Si2GeO6 in Ima2 by MACE-MPA-0 (machine-learned potential) (remark: doubtful: the cell and its end members may not have kept one structure) -> ΔE_mix vs. Ibam SiO2 and Ibam GeO2 2.282 meV per atom